Computed values

GGA-PBEsol run on tetragonal Pb2Ru (space group No. 140), external pressure of 6 GPa (remark: without LO-TO splitting) finished: highest zone-center phonon = 207 cm-1
GGA-PBEsol run on orthorhombic Pd4Ca2SiGeSb2 (space group No. 38), lattice parameters set to Ca2Pd4SiGeAs2 values finished: lowest optical phonon at the zone centre (negative if imaginary) = 44.02 cm⁻¹
GGA-PBEsol run on rhombohedral AlZr2C (space group No. 160), lattice parameters set to Ti2AlC values finished: lowest optical phonon at the zone centre (negative if imaginary) = 211.3 cm⁻¹
r2SCAN meta-GGA run on Ta3MoAsP3 (space group Amm2) finished: resistivity at 300 K = 26.5 μΩ cm
DFT-LDA run on Ca2ZnNi2 (space group Immm) (remark: without LO-TO splitting) finished: highest zone-center phonon = 232 cm-1
r2SCAN meta-GGA run on BaYCuSe3 (space group Cmcm), -3% biaxial strain in the (001) plane, other dimensions held finished: static dielectric constant = 13.7
mBEEF run on rhombohedral BeHg4S4Se (space group No. 160) finished: volume = 24.3 Å³/atom
r2SCAN meta-GGA run on tetragonal SnCeO4 (space group No. 123), biaxial ε∥ = -4.5%, (001) plane finished: volume = 11.4 Å³/atom
r²SCAN+D3(BJ)-ATM run on SrAgCuZn (space group R3m) finished: density of states within about 0.2 eV of the Fermi level = 0.420 states/eV per atom, mean Fermi velocity = 7.776 10⁵ m/s
PET-OMat-S (machine-learned potential) run on tetragonal Pt3Nb2 (space group No. 139), lattice parameters set to Hf2Pt3 values (remark: without LO-TO splitting) finished: highest zone-center phonon = 192 cm-1
optPBE-vdW run on tetragonal Ga2AuLa3 (space group No. 123) finished: lowest optical phonon at the zone centre (negative if imaginary) = 47.17 cm⁻¹
LAK run on MoPt2-type Pt2V finished: density of states within about 0.2 eV of the Fermi level = 0.630 states/eV per atom, mean Fermi velocity = 5.037 10⁵ m/s
SevenNet-0 (machine-learned potential) run on tetragonal Al3NiAg2 (space group No. 123) (remark: doubtful: it relaxed to a cell whose proportions differ from the given one's by over 8%) finished: elastic constant C11 = 140.7 GPa, elastic constant C12 = 105.2 GPa, elastic constant C13 = 89.01 GPa, elastic constant C33 = 124.9 GPa, elastic constant C44 = -6.07 GPa
DFT-LDA run on tetragonal RuTi2Si2 (space group No. 127) finished: density of states within about 0.2 eV of the Fermi level = 0.631 states/eV per atom
GGA-PBEsol run on orthorhombic Ga2BP3 (space group No. 36), [010] axis strained uniaxially by +1.5% (remark: without LO-TO splitting) finished: highest zone-center phonon = 691 cm-1
TM run on Zr2Ru3In (space group P4/mmm) finished: formation energy = -0.51 eV/atom